Ga$_{4}$SbAs$_{3}$ (Cm) by optPBE-vdW → energy of mixing from GaAs and GaSb in the P63mc structure 24.20 meV/atom
VRuGe (P-6m2), on the lattice of NbRuGe by PBEsol (remark: without LO-TO splitting) → highest zone-center phonon frequency 255 cm-1
InNaO$_{2}$ (I-42d) by PBEsol (remark: doubtful: it relaxed to a cell whose proportions differ from the given one's by over 8%) → volume 15.7 Å³/atom
CaCuF6 (R-3), +0.8% biaxial strain in the (0001) plane by r2SCAN → volume 13.0 Å³/atom
SnPd$_{5}$Si (P4/mmm) by LDA → volume 15.1 Å³/atom
Pb$_{3}$Sn$_{5}$Si$_{2}$ (Cm) by HSE06 (remark: doubtful: it includes the strain energy of another functional's geometry) → formation energy 0.20 eV/atom
ZrTiNi4Si4 (Cmmm) by PBEsol → density of states within about 0.4 eV of the Fermi level 0.659 states/eV per atom, shear modulus (Hill average) 79.81 GPa, Young's modulus (Hill average) 209.0 GPa, highest zone-centre vibration of the computed cell 525.0 cm⁻¹, energy of mixing from ZrNi2Si2 and TiNi2Si2 in the I4/mmm structure 9.338 meV/atom, Poisson's ratio (Hill average) 0.309
InAuNiSn (P3m1), -0.75% biaxial strain in the (11-20) plane by r2SCAN+rVV10 → volume 19.2 Å³/atom